Within r2SCAN+rVV10, Mn3FeCo4 [P4/mmm] is found to have a bulk modulus B_0 of 213 GPa.
Within the study of adsorption in BEEF-vdW (on RPBE's structures), the Cr3GeC (130) surface [Cmcm] is found to have a BEEF-vdW ensemble uncertainty in the H adsorption energy of 0.08 eV.
Within r2SCAN+rVV10, La2YTe4 [I-42d] is found to have a volume of 31.0 Å3/atom.
ordered In0.25Al0.75As [P-43m] was studied in the study of doping limits (r2SCAN, against HSE06's band edges), where its n-type Fermi-level limit below E_C equals -0.09 eV and its p-type doping limit above the VBM equals -0.26 eV.
Within r2SCAN, the Sr3Au4Ga4 (103) surface [Immm] is found to have a work function Φ of 2.93 eV.
the ErAgSn (20-23) surface [P6_3mc] was studied in r2SCAN, where its surface energy per unit area equals 1.26 J/m^2.
Zr2PSe2 [P6_3mc] was studied in r2SCAN+D4, where its sliding energy barrier equals 0.94 meV/Å^2 and its sliding energy barrier (higher value if there are two interlayer gaps) equals 0.94 meV/Å^2.
Ni7InSi16 [Fm-3m] was studied in r2SCAN, where its formation energy per atom equals -0.12 eV/atom.
Within r2SCAN, Mn2ZnN [Cmcm] is found to have a bulk modulus B_0 of 105 GPa.
Within r2SCAN, CaFe2SiC [Cmcm] is found to have a bulk modulus B_0 of 115 GPa.
Ag4Bi2O5 [Pnna] was studied in HSE06, where its theoretical smallest direct gap equals 2.91 eV and its theoretical electronic band gap E_g with SOC included equals 2.73 eV.
Within r2SCAN+rVV10, Li3Cu2Zn4 [P-3m1] is found to have a crystal elongation from the Wulff construction of 1, an equilibrium crystal shape (ECS) flatness of 1.22, a fraction of the Wulff shape covered by the predominant {hkl} family of 23 %, a Wulff-shape surface energy Σγ_hkl A_hkl/ΣA_hkl of 1.172 J/m^2, a 5 nm particle formation energy of -0.040 eV/atom and a sphericity of the Wulff shape of 0.95.
Within r2SCAN, the Zr2NiAs2 (10-13) surface [P6_3/mmc] (spin polarisation off) is found to have a work function Φ of 4.12 eV.
YMoB3 [P21/m] was studied in r2SCAN, where its magnetic moment per atom equals 0.00 Bohr magnetons per atom.
Within the study of doping limits (r2SCAN, against HSE06's band edges), Na2ZnO2 [P2_1/c] is found to have an n-type Fermi-level limit below E_C of -0.34 eV and a p-type doping limit above the VBM of 0.51 eV.
Pt3GeBi5 [P31m] was studied in optB86b-vdW, where its volume equals 25.0 Å3/atom.
Within PBEsol, Hf5MoN6 [C2/m] is found to have a bulk modulus B_0 of 292 GPa.
Within r2SCAN+U, Li4Ni3V3Sb2O16 [C2/m] is found to have a formation energy per atom of -1.99 eV/atom.
Within HSE06, K2PdS2 [Immm] is found to have a theoretical smallest direct gap of 2.82 eV.
Within r2SCAN, the Ca2Rh3Ga5 (101) surface [Ibam] is found to have a surface energy per unit area of 1.08 J/m^2.
Sc3Sb2S [P-3m1] was studied in r2SCAN, where its ρ_calc equals 5.01 g/cc, its decomposition energy (negative if stable) equals 63 meV atom⁻¹, its crystal binding energy relative to isolated atoms equals 4.75 eV/atom and its N(E_F) equals 0.32 per eV per atom.
Within r2SCAN, Sc2Rh5SiB2 [P4/mbm] is found to have a crystal elongation from the Wulff construction of 1, an equilibrium crystal shape (ECS) flatness of 1.11, a fraction of the Wulff shape covered by the predominant {hkl} family of 43 %, a Wulff-shape surface energy Σγ_hkl A_hkl/ΣA_hkl of 2.07 J/m^2, a 5 nm particle formation energy of -0.765 eV/atom and a sphericity of the Wulff shape of 0.95.
the inverse perovskite La3InN (211) surface was studied in r2SCAN, where its work function Φ equals 2.53 eV.
Ge2SbTe4 [C2/m] was studied in the RPA on formation and cohesion (on r2SCAN's orbitals), where its RPA formation energy equals 0.04 eV/atom and its E_coh (RPA) equals 2.72 eV/atom.
Within HSE06, ordered CdSnSb0.5P1.5 [C2] is found to have a magnetic moment per atom of 0.00 Bohr magnetons per atom.
The (01-15) surface of InTeS2 [R-3m] was studied in r2SCAN+rVV10, where its surface energy per unit area equals 0.19 J/m^2.
the Ti3C2N (010) surface [Immm] was studied in the study of adsorption in HSE06 (starting from r2SCAN's structures), where its OH adsorption energy (HSE06) equals -0.04 eV, its E_ads(Cl) from HSE06 equals -0.70 eV and its difference in adsorption energy (Cl minus OH) at the HSE06 level equals -0.658 eV.
A chlorine interstitial (Cl_i) in FeCo10B3 [Fm-3m] was studied in r2SCAN (remark: with the framework broken), where its single-atom chlorine binding energy in the host equals -1.97 eV.
The (001) surface of RbNdTe4 [P4/nbm] (atoms: as cut) was studied in r2SCAN+rVV10 (remark: 4f levels left out), where its IE (semilocal DFT) equals 0.91 eV and its semilocal electron affinity χ = E_vac − E_C equals 0.47 eV.
La3Nb8O24 [C2/m] was studied in r2SCAN, where its ρ_calc equals 5.22 g/cc, its decomposition energy (negative if stable) equals 12 meV atom⁻¹, its crystal binding energy relative to isolated atoms equals 6.90 eV/atom and its N(E_F) equals 0.08 per eV per atom.
Cu2HgGeSeS3 [Cm] was studied in the study of doping limits (r2SCAN, against HSE06's band edges), where its n-type Fermi-level limit below E_C equals 0.14 eV, its p-type doping limit above the VBM equals 0.18 eV and its larger of the n-type and p-type doping limits equals 0.18 eV.
Pd4Au3 [R-3m] was studied in r2SCAN (remark: the magnetic order is undecided), where its magnetic moment per atom equals 0.19 Bohr magnetons per atom.